compound; space group; system; method; remark; E_form [eV/atom]
KInTe2; I4/mcm; -; PBEsol; doubtful: it includes the strain energy of another functional's geometry; -0.7
tetragonal K₂OsI₅Br; No. 107; -; PBEsol; doubtful: it includes the strain energy of another functional's geometry; -0.8
hexagonal AgGaSSe; No. 187; -; PBE+D3; doubtful: it includes the strain energy of another functional's geometry; -0.1
tetragonal Y₂S₂Te; No. 109; -; SevenNet-l3i5 (machine-learned potential); -; -1.5
trigonal CaB₂I₈; No. 164; -; PBE+D3(BJ); -; -0.6
Ir2GeSi; P21/m; -; r²SCAN; doubtful: it includes the strain energy of another functional's geometry; -0.5
tetragonal Pb₂ZrTiO₆; No. 99; -; r²SCAN; doubtful: it includes the strain energy of another functional's geometry; -2.7
cubic Eu₂SrIrO₆; No. 225; -; MACE-MPA-0 (machine-learned potential); -; -2.1
cubic Au₃Cd; No. 221; -; PBE; -; -0.1
Nb3Ru6Co2Ni; Pmm2; -; PET-OMat-S (machine-learned potential); -; -0.1
hexagonal NbMoNi₆; No. 187; -; r²SCAN+rVV10; doubtful: it includes the strain energy of another functional's geometry; -0.1
cubic Rb₄CrS₄; No. 215; -; PET-OMat-S (machine-learned potential); -; -0.9
tetragonal PdFePt₃Ni₃; No. 115; -; RPBE; doubtful: it includes the strain energy of another functional's geometry; -0.1
trigonal LaScF₆; No. 164; -; SevenNet-l3i5+D3(BJ) (machine-learned potential); -; -4.0
rhombohedral LiSbTe₂; No. 166; -; PET-OMat-S (machine-learned potential); -; -0.4
Ca3LaSi8; P-4m2; -; PET-OMat-S (machine-learned potential); -; -0.4
BiInGa2O6; R-3; R-3 order with 100% unlike pairs; r²SCAN; doubtful: it includes the strain energy of another functional's geometry; -1.7
tetragonal Re₆CdGeC₂; No. 123; -; MS2; doubtful: it includes the strain energy of another functional's geometry; 0.6
tetragonal YTaAg₃Ga₃; No. 115; -; PET-OMAD-S (machine-learned potential); -; -0.1
orthorhombic ScPb₂BiO₆; No. 38; -; PBEsol; doubtful: it includes the strain energy of another functional's geometry; -1.6
NbTi2O6; P-3m1; -; PBE; -; -2.6
hexagonal Al₂InGaO₆; No. 187; -; PBE; doubtful: it includes the strain energy of another functional's geometry; -2.0
cubic Li₂AgPd; No. 225; -; r²SCAN; -; -0.3
trigonal HfW₂N₃; No. 164; -; MACE-MPA-0 (machine-learned potential); doubtful: it relaxed to a cell whose proportions differ from the given one's by over 8%; -0.6
Hf2WGeO8; P2; -; revTPSS; doubtful: it includes the strain energy of another functional's geometry; -2.5
trigonal CuAlO₂; No. 156; -; PBEsol; -; -1.6
W3Mo2Si10; Fmmm; -; PBE; doubtful: it includes the strain energy of another functional's geometry; -0.4
rhombohedral SnSi₇C₈; No. 160; -; PBE; -; -0.1
cubic Mg₄ZrSnO₈; No. 216; -; PBEsol; -; -2.7
rhombohedral Ge₂BiSbTe₅; No. 160; -; rev-vdW-DF2; -; -0.1
orthorhombic Al₂SnO₅; No. 62; -; PBE; doubtful: it includes the strain energy of another functional's geometry; -2.4
rhombohedral Ga₄NPAs₂; No. 160; -; PET-OMat-S (machine-learned potential); -; -0.2